Within r²SCAN, Au1 S2 Sc1 (R-3m, rhombohedral) is found to have a formation energy of -1.39 eV per atom.
Within r2SCAN, from the optical spectrum, LuC (Fm-3m) (wavelength: 633, thickness: 10) is found to have a plasma energy of the free electrons of 7.18 eV.
As1 K1 S2 (Cc, monoclinic) was studied in r2SCAN+rVV10, where its formation energy equals -0.79 eV per atom.
Within r2SCAN+rVV10, HfZrCl8 (I-4m2) is found to have a shear modulus of 29 GPa and a Young's modulus of 73 GPa.
Within r²SCAN, As1 Sb3 Zn2 (P4_1, tetragonal) is found to have a formation energy of -0.10 eV per atom.
Ba1 P2 S6 Sn1 (P2_1, monoclinic) was studied in r²SCAN, where its shear modulus equals 13 GPa and its Young's modulus equals 32 GPa.
Be1 Cr1 O7 P2 (P2_1, monoclinic) was studied in r2SCAN+U, where its density equals 3.00 g/cm³ and its energy above competing phases equals 71 meV/atom.
Li4MgZr15N20 (Pm) was studied in r2SCAN, from the optical spectrum, where its plasma energy of the free electrons equals 3.32 eV.
a C1 O2 Ti4(110) slab (Cmmm, orthorhombic) was studied in r²SCAN, where its surface energy equals 1.96 J/m².
Within HSE06, B6 Cs4 Sb11 (R3, rhombohedral) is found to have a volume of 36.2 Å³ per atom.
Within r²SCAN, Ba3 O2 Rb1 (Cmcm, orthorhombic) is found to have a least plasma energy over polarisations of 1.88 eV, a ratio of the second-greatest to the greatest of the three principal plasma energies of 0.95, a share of sunlight that a flat surface absorbs of 48 %, a transmittance of daylight through a film 10 nm thick of 95 %, a plasmonic quality −ε1/ε2 at 633 nm of 1.37 and a reflectance at 633 nm of 50 %.
Within r2SCAN+U, Ca2 Mg1 Mo1 O6 (P2_1/c, monoclinic) is found to have a shear modulus of 85 GPa and a Young's modulus of 215 GPa.
Within r²SCAN, AuVO3 (Fmmm) is found to have a bulk modulus of 35 GPa.
Within r²SCAN, a Dy5 Ga2 Sn9(105) slab (Immm, orthorhombic) is found to have a surface energy of 0.80 J/m².
The (110) surface of Ca3InTe4 (Pm-3m) was studied in r²SCAN, where its work function equals 3.80 eV.
B4 Ti1 (Immm, orthorhombic) was studied in PBEsol, where its bulk modulus equals 233 GPa.
Within r2SCAN+rVV10, F8 O1 S1 (Cm, monoclinic) is found to have a formation energy of -1.37 eV per atom.
Within r²SCAN, O6 Sc4 Sr1 (C2/m, monoclinic) is found to have a contrast of the reflectance between polarisations at 633 nm of 12 points, a mean ε2 of the transitions between bands from 800 to 2500 nm of 9.9, a mean absorption of a small sphere in water from 700 to 1350 nm of 24.0 μm² per μm³ and a mean absorption of a small sphere in water from 400 to 700 nm of 27.3 μm² per μm³.
Cl1 F6 Sb1 (C2/m, monoclinic) was studied in the Bethe-Salpeter equation for an X-ray absorption spectrum (on r2SCAN's bands), where its cross-section at the first peak of the Cl K edge by the Bethe-Salpeter equation equals 0.74 Mb.
Within r2SCAN+U, Co4 Mn5 O10 (Cc, monoclinic) is found to have a volume of 11.9 Å³ per atom.
Ni4 Pt1 (I4/m, tetragonal) was studied in r²SCAN, where its density equals 12.33 g/cm³, its energy above competing phases equals 6 meV/atom, its cohesive energy equals 4.90 eV/atom and its states at Fermi level equals 1.10 per eV per atom.
Within r²SCAN, Cu2In6O5Br5 (Immm) is found to have a width of the clear window above the lowest plasmon of 0.12 eV, a width of the hyperbolic range of photon energy of 0.99 eV, a chroma C* of 9, a lightness L* of 44, a redness a* of -8 and a yellowness b* of 3.
B6 Ba4 Be2 Cl3 Na1 O18 Zr2 (P4_2nm, tetragonal) was studied in r2SCAN, of the electrons alone, at long wavelengths, where its birefringence equals 0.021 and its refractive index equals 1.716.
Within B3LYP, O8 Sn1 Ti3 (P2/m, monoclinic) is found to have a formation energy of -2.85 eV per atom.